DFT results

MACE-MPA-0 (machine-learned potential) predicts that Au3PdTh2 (P-6m2, no. 187) has a bulk modulus B0 of 107 GPa.
PET-MAD-S 1.6+D3(BJ) (machine-learned potential) predicts that SSe3SiSn (P3m1, no. 156) has a bulk modulus B0 of 37 GPa.
PET-OMAD-S (machine-learned potential) gives AuPdSn8 (C222, no. 21) a bulk modulus B0 of 61 GPa.
PBEsol gives Heusler MnCo2Sb (Fm-3m) a bulk modulus B0 of 179 GPa.